1. cubic ordered Ga0.75Al0.25P (P-43m, no. 215), Pt_Al defect, ordered phase of the alloy: DD-RSH-CAM (remark: spin-orbit coupling matters here, and is left out; less sure for a partly filled d or f shell; a lower state may be missing; a charge may not be stable) transition level ε(+1/0) measured from the VBM 0.83 eV, transition level ε(+1/0) measured down from the CBM 1.55 eV, transition level ε(0/-1) measured from the VBM 1.00 eV, transition level ε(0/-1) measured down from the CBM 1.38 eV
2. La at the Σ5 (210)[001] symmetric tilt grain boundary in bcc Mo, one solute atom per 0.89 nm²: r2SCAN (remark: not checked against measurements) free-surface segregation energy, ΔE_seg^FS, relative to substitutional solute in bulk Mo, for the lowest-energy site on either fracture surface (negative = segregation favored) -5.51 eV
3. o-HfO2 (Pca21, no. 29), (Y_Hf + V_O) complex, charge 0, spin 1/2, on the O site with 3 Hf at a mean 2.10 Å, about C1 symmetry, nucleus: O with 3 Hf at 2.07 to 2.16 Å and 1 Y at 3.01 Å, 4.76 Å from the atom with the most spin: DD-PBE0 on HSE06 geometries (remark: the electron may be partly the host's own; the sign means little, as η is near 1) ¹⁷O C_Q 1.30 MHz
4. ZnO, Rh_Zn defect, net charge +1, S = 1 spin state, roughly trigonal (C_3v): DD-PBE0 on HSE06 geometries spin population summed over all O atoms 0.52 electrons, spin population summed over all Rh atoms 1.44 electrons, spin population summed over all Zn atoms 0.04 electrons
5. isolated Sb adatom on the clean, Ti-terminated TiN(111) surface: rev-vdW-DF2 (remark: the program warned about an electronic state) minimum adatom–Ti distance at the TS of the lowest-barrier hop 2.73 angstrom, perpendicular height at the transition state for the most favourable hop, referenced to the clean surface's highest atom 2.18 angstrom, QTAIM (Bader) charge at the saddle point of the lowest-barrier hop -0.89 e, adatom local spin magnetic moment, magnitude, by Hirshfeld analysis at the saddle of the minimum-barrier hop 0.01 Bohr magnetons
6. Au at the coincidence interface of Ru(0001) with Ti-terminated TiN(111), one solute atom per 1.01 nm², matched at 16:13 surface cells, rotated by 13.9°, TiN strained by 0.3% and 0.3%: PBEsol (remark: the same calculation in r2SCAN missed its lab check; an idealized interface, with no sites tried inside the TiN; the conductor would break within itself first) Δ(2γ_int) per solute atom in the Rice-Wang model, solute on the TiN fracture surface (negative = embrittling) -1.07 eV
7. hexagonal La2O3, (N_O + N_O) complex, charge -1, spin 1/2, on the O site with 6 La at a mean 2.73 Å and the O site with 4 La at a mean 2.39 Å, about Cs symmetry, nucleus: N with 6 La at 2.73 to 2.79 Å, 1 O at 3.07 Å and 1 N at 3.12 Å, part of the defect and with the most spin: PBEsol on HSE06 geometries (remark: this charge is never the stable one) ¹⁴N isotropic hyperfine coupling constant 12.6 MHz, axial part b of the ¹⁴N hyperfine interaction (A∥ = a_iso + 2b) 29.0 MHz, e²Qq/h (¹⁴N) 5.06 MHz, atomic spin population (Voronoi partitioning) 0.725 electrons
8. N2H4* → NH2NH* + H* on Ru(10-15) already carrying 5.9 × 10¹⁴ C2H5/cm², A = 1.35 nm²: optB88-vdW//rev-vdW-DF2 (remark: the same calculation in rev-vdW-DF2 missed its lab check on clean surfaces' barriers; the layer rearranges into a lower form than its reference; the layer rearranges into a higher form than its reference, and a lower one may exist; the layer has a lower arrangement that the search missed; the barrier may be too high, as the path starts above the reactants' lowest state; the search may have missed a lower arrangement of the layer) activation energy of the reverse reaction from the separately adsorbed products 1.35 eV